DFT results

We ran TPSSh on Cs4BiAsSb4 (#42) and found that its computed smallest direct gap is 0.850 eV.